DFT results

Within PBE+D3(BJ), trigonal WMoS$_{2}$Se$_{2}$ in P3m1 is found to have a static k value of 13.3.
Within LDA, rock salt MgO ([111] axis strained uniaxially by -2.4%) is found to have a static k value of 9.0. As measured, unstrained MgO (cubic, Fm-3m) has a static permittivity of 10.
Within PBEsol, defect chalcopyrite HgGa$_{2}$S$_{4}$ in I-4 (biaxially strained by +1% in the (001) plane) is found to have a static k value of 11.7.
anatase TiO2 in I41/amd (+1% uniaxial strain along [110], other dimensions held) was studied in PBE, where its static k value equals 70.6. When unstrained TiO2 (anatase, I41/amd) is measured, the static permittivity is 30.
Within PBE, monoclinic Ge$_{3}$SiO$_{8}$ in P2 ([100] axis strained uniaxially by +4.5%) is found to have a static k value of 15.8.
orthorhombic Mg$_{2}$ZnO$_{3}$ in Immm (biaxially strained by +3% in the (001) plane) was studied in PBEsol, where its static k value equals 17.2.
wurtzite AlN in P63mc (+3.6% biaxial strain in the (0001) plane) was studied in PBEsol, where its static k value equals 9.5. Experiment gives unstrained AlN (P63mc) a static permittivity of 8.9 (at 1 GHz).
trigonal ZrSiC$_{2}$ in P3m1 ([1-100] axis strained uniaxially by +2%) was studied in PBE (remark: doubtful), where its static k value equals 22.4.
Within PBEsol, monoclinic ScYO$_{3}$ in Cm is found to have a static k value of 36.2. When ScYO3 (amorphous) is measured, the static permittivity is 17 (film).
fluorite CdF$_{2}$ in Fm-3m ([110] axis strained uniaxially by -1.5%) was studied in PBEsol, where its static k value equals 8.1. When unstrained CdF2 (fluorite, Fm-3m) is measured, the static permittivity is 8.33 (298 K).
witherite (BaCO3) in Pnma was studied in PBEsol, where its static k value equals 8.0. As measured, it has a static permittivity of 8.53 (witherite, at 1 MHz).
Within PBE, fluorite-type SrCl2 in Fm-3m (-1% biaxial strain in the (001) plane) is found to have a static k value of 8.2. In the lab, unstrained SrCl2 (fluorite, Fm-3m) shows a static permittivity of 9.2 (298 K).